Computed values

DFT (PBE) predicts that a zinc substitutional on gold in SrAuSi3 (I4mm) (substitution level 1/5) has a density of electronic states g(E) within roughly 0.4 eV on either side of the Fermi level of 0.268 states/eV per atom.
PBE+D3(BJ) gives a neutral oxygen interstitial defect in NbWS4 (P-6m2) (24 atoms per supercell) a density of electronic states g(E) within roughly 0.4 eV on either side of the Fermi level of 0.295 states/eV per atom.
DFT (PBEsol) gives a lead substitutional on antimony (5-fold site) in LaPd2Sb2 (P4/nmm) (Pb doping level: 25%) a density of electronic states g(E) within roughly 0.4 eV on either side of the Fermi level of 0.456 states/eV per atom.
DFT (PBE) gives a neutral arsenic antisite on the antimony site in CuPt-ordered GaAs0.5Sb0.5 (R3m) (28 atoms per supercell) a density of electronic states g(E) within roughly 0.4 eV on either side of the Fermi level of 0.043 states/eV per atom.